First-principles data

DFT-PBEsol run on α-cristobalite SiO2(101) surface with 4.9 single silanol groups per nm², band of the Si-O stretch of OH bonded to Si (mixed with the bend of OH bonded to Si; motion of the slab's own bonds; one mode per cell) at the reacting site before the step Hf-O-H* + Ti(OMe)4 → Hf-O-Ti(OMe)3* + MeOH (earlier: HfCl4 binds at O-H and loses Cl as HCl, then H2O replaces the grafted group's Cl with OH, releasing HCl (three times)), 1.6 nm² cell (remark: not checked against measurements; rough, from few k-points) finished: infrared intensity (per cell, summed over both in-plane directions) = 68 km/mol